Calculated properties

At the r2SCAN + T-matrix and Boltzmann transport level, a P_i center in wurtzite gallium(III) nitride (P6_3mc) (neutral, 1 unpaired electron, 1e20 defects/cm³, 300 K, relaxation-time approximation) (remark: this method missed its lab check; leaves out scattering by the defect's spin or reorientation) shows a frequency up to which the spectral thermal conductivity integrates to 50% of κ_lat of 2.0 THz and a phonon mean free path (MFP) at which cumulative κ reaches 50% of the total of 800 nm.